First-principles data

With PBEsol, we obtain for zinc- and antimony-doped TiO2 anatase (4 Zn and 8 Sb in place of titanium in 12 formula units) (stress-free, lowest-energy arrangement identified) (remark: the same calculation in r2SCAN+rVV10 missed its lab check; these methods wrongly put other TiO2 phases below rutile) an energy relative to the rutile phase of 301.8 meV per formula unit.
With PBEsol, we obtain for anatase TiO2 with 4 Ti replaced by V and 1 Ti vacancy per 16 f.u. (stress-free, lowest-energy arrangement identified) (remark: the same calculation in r2SCAN+rVV10 missed its lab check; these methods wrongly put other TiO2 phases below rutile) an energy relative to the rutile phase of -70.0 meV per formula unit.
Calculations on α-PbO2-type TiO2 with 2 W for Ti and 1 Ti vacancy in 16 formula units (stress-free, lowest-energy arrangement identified) with PBEsol (remark: the same calculation in r2SCAN+rVV10 missed its lab check; these methods wrongly put other TiO2 phases below rutile; the α-PbO2-type cell's phonons weren't tested) yield an energy relative to the rutile phase of 7.8 meV per formula unit.
Calculations on the anatase polymorph of TiO2 doped substitutionally with 1 Sc (for Ti) and interstitially with 1 Li per 16 formula units (stress-free, lowest-energy arrangement identified) with r2SCAN+rVV10 (remark: this method missed its lab check; the rutile cell can't hold a distortion that may lower it; these methods wrongly put other TiO2 phases below rutile) yield an energy relative to the rutile phase of -22.6 meV per formula unit.